Calculated properties

## MgO in Fm-3m, Re on Mg's site, charge -1
r²SCAN results
d_Re–O (6 nearest O): 2.25 Å
force constant k of the Re–O stretch (6 nearest O atoms): 8.4 eV/Å²